Calculated properties

According to DFT-LDA, monoclinic (P21/c) HfO2 with uncompensated vacancies on 1.56% of the O sites (clamped to the polar phase's (111) plane at 0% biaxial strain, in its own lowest orientation, Hf32O63 cell) (remark: not checked against measurements; the monoclinic phase is strongly distorted) has a calculated band gap (counting any defect levels) of 1.67 eV.
According to HSE06 on r2SCAN+rVV10 geometries, tetragonal (P42/nmc) ZrO2 with Sr on 3.12% of the cation sites and compensating vacancies on 1.56% of the O sites (clamped to the polar phase's (111) plane at +3% biaxial strain, in its own lowest orientation, one quasi-random Zr31SrO63 cell) (remark: not checked against measurements; the tetragonal cell is distorted, and is tetragonal only on average) has a calculated band gap (counting any defect levels) of 5.35 eV.
At the r2SCAN+rVV10 level, Si-doped tetragonal HfO₂ (P42/nmc) with 6.25% of the cation sites substituted (clamped to the polar phase's (111) plane at -2% biaxial strain, in its own lowest orientation, one quasi-random Hf30Si2O64 cell) (remark: not checked against measurements; the tetragonal cell is distorted, and is tetragonal only on average) shows a calculated band gap (counting any defect levels) of 5.05 eV.
At the DD-PBE0 on r2SCAN+rVV10 geometries level, Sr-site co-doped Ruddlesden-Popper Sr₃Ti₂O₇ (2 La + 2 Na per 2-formula-unit cell) (lowest arrangement found, stress-free, space group Cc) (remark: not checked against measurements) shows a calculated band gap of 4.08 eV.